Simulation summary

According to DFT (PBE), V7Fe2Au2Ga in Pmmm, No. 47 has a cell volume per atom of 13.8 Å³ per atom.
According to GFN1-xTB (tight binding), GeSi2N4 in Pm (-2% biaxial strain in the (001) plane) (remark: doubtful) has an effective mass of electrons of 1.38 m_e.
At the DFT (r2SCAN) level, Sn2Zn3SSe4 in Cm, No. 8 shows an average Zn-site bond length (6 nearest neighbors) of 2.771 Å.
At the PBE+D3(BJ) level, InGe2TaTe8 in Cm, No. 8 (+1.5% axial strain in the [010] direction) shows a mean density of states in a window of roughly ±0.4 eV centred on EF of 0.320 states/eV per atom, a strain energy Es of 0.988 meV per atom and a uniaxial stress (+ tensile, − compressive) of 0.828 GPa.
According to vdW-DF-cx, ordered HgTe0.5S0.5 in R-3m, No. 166 has a calculated energy band gap of 0.00 eV.
According to SevenNet-0 (machine-learned potential), CoPt2RuSi4 in Pm, No. 6 has an enthalpy of formation of -0.66 eV atom⁻¹.
At the DFT (PBE) level, monoclinic LaBO3 (+2% strain along [001], no Poisson relaxation) shows a mean high-frequency relative permittivity of 3.661 and a long-wavelength index of refraction (isotropic average) of 1.913. In experiments on unstrained LaBO3 (Pnma), the refractive index is 1.882 (at 589 nm, greatest principal value).
According to LAK, LaTiCoAu in Amm2, No. 38 has a mean density of states in a window of roughly ±0.2 eV centred on EF of 0.892 states/eV per atom and an average Fermi velocity of 2.713 10⁵ m/s.
At the PBE+D3(BJ) level, W2Mo2S7Te in P3m1 (+2.25% biaxial strain in the (0001) plane) shows a strain perpendicular to the (0001) plane of -0.733 %.
At the DFT (PBE) level, NbAl5 in P6322, No. 182 (+1.6% strain along [0001], no Poisson relaxation) shows an average nearest-neighbor distance of 2.840 Å, a minimum first-shell coordination distance d_min of Al of 2.839 Å and a distance from aluminum to the furthest atom in its first coordination sphere of 2.903 Å.
According to PBEsol+U, LuVO3 in Pm-3m, No. 221 (remark: doubtful) has a total magnetic moment per atom of 0.10 Bohr magnetons per atom.
At the HSE06@PBE level, ordered Si0.5Ge0.5O2 in P21/c, No. 14 ((001) biaxial strain, ε = +2.25%) shows a calculated direct band gap of 4.753 eV.